Computed values

* clean TiN(100) surface, reaction [C4H9S]* + Y(MeCp)3 → MeCp* + [C4H9S]Y(MeCp)2 (Y(MeCp)3 = tris(methylcyclopentadienyl)yttrium) at a full inhibitor layer of butanethiol (bound by BuSH → C4H9S* + ½ H2; 5.6 per nm²), less one molecule per cell,, 1.78 nm² supercell, gas pressure 10 Pa: transition-state theory on optB88-vdW//r2SCAN+rVV10 (remark: not checked against measurements; from a constrained structure, not a true saddle; the reference layer relaxed to a lower form; with estimated vibrations) log10 of the reaction probability per collision (250 °C) -41.5
* Si$_{0.5}$Ge$_{0.5}$(100) with OH on each dimer's Si and H on its Ge, on alternate sides of the row, reaction O-[C3H9Si]* + MoCl5 → O-MoCl4* + [C3H9Si]Cl at a full inhibitor layer of (dimethylamino)trimethylsilane (bound by SiMe3(NMe2) + H* → SiC3H9* + C2H7N; 3.3 per nm²), 1.22 nm² supercell, gas pressure 10 Pa: transition-state theory on HSE06-D3(BJ)//r2SCAN+rVV10 (remark: not checked against measurements; a higher saddle may lie on the way; an electron may have moved between the precursor and the surface; from a constrained structure, not a true saddle; one random arrangement of the alloy; with estimated vibrations) log10 of the reaction probability per collision (400 °C) -27.3